First-principles data

When an In atom (neighbours O at 2.08, 2.10, 2.14, 2.16 and 2.16 Å; nearest metal Zn at 2.93 Å; 5.45 Å from the defect) at an O vacancy (charge +1; the missing O was bonded to 2 In and 2 Zn; nearest metals In at 1.8 Å, Zn at 1.8 Å, Zn at 2.4 Å, In at 2.4 Å and Zn at 3.7 Å) in amorphous In-Ga-Zn oxide (In:Ga:Zn = 2:1:3) is calculated with LAK on r2SCAN geometries (remark: a learned potential made the glass; it may ionize in a larger cell; this form is never the stable one in HSE06), the spin-up minus spin-down s-electron count in the atomic PAW sphere is 0.002 electrons, the p contribution to the atom's net spin in its projector augmented-wave (PAW) sphere is 0.002 electrons and the spin-up minus spin-down d occupation in the atom's PAW sphere is 0.001 electrons.